According to HSE06 hybrid DFT, As1 Sb2 Se4 in No. 166 (on the lattice of AsSb2Te4) has a theoretical band gap of 0.00 eV.
According to HLE17, As4 Ge1 Hg2 Si1 in No. 5 has a theoretical band gap of 0.00 eV.